Bi3AlO6 (space group R3) (under 9 GPa pressure) was studied in DFT-PBEsol, where its hole mass (harmonic mean over directions) equals 1.198 m_e. Within r2SCAN+D3(BJ), C4H5ClN2O4 (space group P2_1/c) is found to have a calculated smallest direct gap of 3.415 eV. HgMnTe2 (space group P3m1) (on the lattice of HgZnTe2) was studied in DFT (LDA), where its net moment equals 1.16 μB per atom. Fe4N3 (space group I4/mmm) (no spin) was studied in DFT-PBEsol, where its lattice constant a equals 3.852 Å, its lattice constant c equals 7.682 Å, its density equals 7.733 g/cm³ and its mean distance to the nearest neighbour equals 1.925 Å. Within DFT-HSE06, SnSi7C2 (space group Cm) (+0.8% biaxial strain in the (001) plane) (remark: doubtful) is found to have a calculated band gap of 0.33 eV. Within DFT-PBEsol, SrMg2Ni (space group Cmcm) is found to have a reflectance at 589 nm of 62.05 %, a refractive index at 589 nm of 2.092, an extinction coefficient at 589 nm of 3.534, a refractive index at 193 nm of 0.768 and an extinction coefficient at 193 nm of 1.229. Cd2LaRh (space group Cmcm) was studied in LDA (VWN), where its density of states within about 0.2 eV of the Fermi level equals 0.546 states/eV per atom. Within DFT-PBEsol, NbMo2Mn6Si3 (space group C2/m) is found to have a density of states within about 0.4 eV of the Fermi level of 0.754 states/eV per atom. Mg4AgAl3 (space group P4/mmm) was studied in PET-MAD-S 1.6 (machine-learned potential), where its volume equals 18.7 Å³ per atom. NiAu4 (space group I4/mmm) was studied in DFT-PBEsol, where its volume equals 15.7 Å³ per atom. Within PET-MAD-S 1.6 (machine-learned potential), Zr5TeS3 (space group Cm) is found to have an energy of formation of -1.34 eV per atom. TiNbSn2As2 (space group P4mm) (+3% biaxial strain in the (001) plane) was studied in DFT-PBEsol, where its calculated band gap equals 0.00 eV. Within PET-OMat-S (machine-learned potential), HfTiSi2C4 (space group P3m1) is found to have a bulk modulus of 169 GPa. SrTe3 (space group P-42_1m) was studied in AM05 (remark: doubtful: this method may have relaxed the cell to another structure than the given one), where its calculated smallest direct gap equals 0.806 eV. KFeO6Br (space group P312) (at 5 GPa) was studied in DFT-HSE06 (remark: doubtful: two programs disagree under PBEsol), where its calculated band gap equals 3.00 eV. Within DFT-HSE06, ZrNbRu2Co2 (space group Imm2) is found to have a calculated band gap of 0.00 eV.